{"formula": "titanium gallium carbide Ti6Ga2C", "sg": "Fm-3m, #225", "xc": "HISS", "net moment [μB per atom]": 0.7}
{"formula": "GdCu2 intermetallic", "sg": "Fd-3m, #227", "xc": "DFT-PBEsol", "net moment [μB per atom]": 2.4}
{"formula": "Ni2Co3Ru5 intermetallic", "sg": "Amm2, #38", "xc": "DFT-r2SCAN", "net moment [μB per atom]": 0.7}
{"formula": "VSn2 intermetallic", "sg": "P6_422, #181", "case": "(0001) facet, 9.7 Å film", "xc": "HSEsol", "net moment [μB per atom]": 0.8}
{"formula": "La2NiPtO6", "sg": "P21/c", "case": "(010) surface, 5.7 Å film", "xc": "DFT-HSE06", "net moment [μB per atom]": 0.2}
{"formula": "Pt8Ni", "sg": "I4/mmm", "case": "(001) surface, 3.9 Å film", "xc": "DFT-PBEsol", "net moment [μB per atom]": 0.2}
{"formula": "calcium vanadium oxide Ca2VO4", "case": "(010) film, about 14 Å thick (on the ordered crystal's own axes)", "xc": "DFT-HSE06", "net moment [μB per atom]": 0.1}
{"formula": "Mn2FeNi intermetallic", "sg": "I-4m2, #119", "xc": "SOGGA", "remark": "doubtful", "net moment [μB per atom]": 0.5}